1. tetragonal Ca3Zr2O7 (I4/mmm, tetragonal): SCAN harmonic average of the effective mass of holes over crystal directions 1.401 m₀
2. Zn4SSeTe2 (Pm): GLLB-SC harmonic average of the effective mass of holes over crystal directions 0.231 m₀
3. tetragonal HfGeO4 (P-4m2, tetragonal): LDA+U (remark: doubtful) harmonic average of the effective mass of holes over crystal directions 1.545 m₀
4. orthorhombic ordered Hf0.25Zr0.75O2 (C222, orthorhombic), +1.5% isotropic strain within the (001) plane: DFT (PBE) (remark: doubtful) harmonic average of the effective mass of holes over crystal directions 2.048 m₀
5. trigonal Li3LaPAs (P3m1, trigonal): r2SCAN meta-GGA harmonic average of the effective mass of holes over crystal directions 0.400 m₀
6. tetragonal ordered SrHf0.5Zr0.5O3 (P4/mmm, tetragonal): DFT (PBEsol) (remark: doubtful) harmonic average of the effective mass of holes over crystal directions 1.239 m₀
7. trigonal ordered Mg0.25Cd0.5Zn0.25Se (P3m1, trigonal): DFT (PBEsol) harmonic average of the effective mass of holes over crystal directions 0.260 m₀
8. InGaAl2O6 (R3): DFT (PBEsol) (remark: doubtful) harmonic average of the effective mass of holes over crystal directions 1.918 m₀
9. CaFCl (P4/nmm): DFT (PBE) (remark: doubtful) harmonic average of the effective mass of holes over crystal directions 1.841 m₀
10. orthorhombic ordered Ba0.5Sr0.5ZnOS (Amm2, orthorhombic), -1.5% isotropic strain within the (001) plane: DFT (PBEsol) harmonic average of the effective mass of holes over crystal directions 0.632 m₀, energy relative to the unstrained structure 3.509 meV atom⁻¹, average in-plane normal stress (+ tensile, − compressive) -2.114 GPa
11. tetragonal Cs2SnPbI6 (P4/m, tetragonal): DFT (PBE) harmonic average of the effective mass of holes over crystal directions 0.154 m₀
12. cubic ordered Ge2.5Si0.5N4 (F-43m, cubic), (001) in-plane biaxial strain of -3%, no out-of-plane cell relaxation: DFT (PBEsol) harmonic average of the effective mass of holes over crystal directions 0.691 m₀
13. rhombohedral GaVC2 (R3m, rhombohedral): AM05 harmonic average of the effective mass of holes over crystal directions 0.842 m₀
14. tetragonal Y2GaN3 (I4/mmm, tetragonal): r2SCAN meta-GGA harmonic average of the effective mass of holes over crystal directions 0.399 m₀
15. monoclinic AlLuTa2O8 (P2, monoclinic): SCAN harmonic average of the effective mass of holes over crystal directions 1.767 m₀
16. ordered Sb2Se1.5Te1.5, two-dimensional crystal, +4.5% in-plane biaxial strain: PBE+D3(BJ) harmonic average of the effective mass of holes over crystal directions 0.899 m₀, energy relative to the unstrained structure 30.07 meV atom⁻¹, average in-plane stress σ_2D (+ tensile, − compressive) 3.298 N/m